Calculated properties

formula, symmetry, case, functional, remark, result
ordered Hf0.5Zr0.5O2, Pc, "C_{O}-H_{i}, O site, 2 Hf + 2 Zr neighbours at a mean 2.19 Å, net moment 1 μB at charge 0 and 0 μB at charge -1, metastable form at charge 0", HISS, one charge is never the lowest (negative U); the host also self-traps holes; such values missed their lab check, PL band width W(0 K) for hole capture by the -1 state 0.51 eV
2H-AlN, -, "Ag_{Al} defect, N↑ − N↓ equivalent to 3 μB at q = +1 and 2 μB at q = 0", HSE, such values missed their lab check, emission bandwidth at 0 K for electron capture by a center of charge +1 0.45 eV
diamond-cubic Ge, Fd-3m, "Si on Ge's site next to a vacancy of Ge, net spin 1 μB at charge -1 and 2 μB at charge -2", HSE, the spin is unsure; the pair isn't bound at some charges; such values missed their lab check, emission bandwidth at 0 K for electron capture by a center of charge -1 0.08 eV
monoclinic HfO2, -, "N_{O}-V_{O}, O sites: CN = 4 to Hf, d_avg = 2.20 Å, and CN = 4 to Hf, d_avg = 2.20 Å, M = 1 μB (q = 0), 0 μB (q = -1), metastable at q = 0", HSE, such values missed their lab check, emission bandwidth at 0 K for electron capture by a center of charge 0 0.47 eV
wurtzite GaN, -, "Mg_{Ga}-Zn_{Ga}, N↑ − N↓ equivalent to 1 μB at q = -1 and 0 μB at q = -2", HSE, the pair isn't bound at some charges; such values missed their lab check, emission bandwidth at 0 K for electron capture by a center of charge -1 0.41 eV; PL band width W(0 K) for hole capture by the -2 state 0.32 eV
C, Fd-3m, "Tc_{C} defect, N↑ − N↓ equivalent to 1 μB at q = 0 and 0 μB at q = -1", HSE, such values missed their lab check, emission bandwidth at 0 K for electron capture by a center of charge 0 0.13 eV; PL band width W(0 K) for hole capture by the -1 state 0.12 eV
BN, F-43m, "Ni on B's site, net spin 2 μB at charge -1 and 1 μB at charge -2", r²SCAN, such values missed their lab check, PL band width W(0 K) for hole capture by the -2 state 0.50 eV
rutile GeO2, P42/mnm, "Zn on Ge's site, net spin 1 μB at charge -1 and 0 μB at charge -2", HSE, such values missed their lab check, emission bandwidth at 0 K for electron capture by a center of charge -1 0.56 eV